HISS predicts that the oxygen vacancy with 2 adjacent Hf replaced by 2 La near the interface between amorphous HfO2 and amorphous SiO2 (within non-crystalline HfO2, 5.5 Å from interface no. 1) (remark: one site in one model; a lower structure may be missing; includes a wider rearrangement of the stack; a hybrid's energy for a metal is a doubtful reference; not checked against measurements) has a passivation reaction energy (negative if exothermic) exchanging atoms with double hcp La and hcp Hf (Fermi level at mid-gap of amorphous HfO2) of 1.49 eV.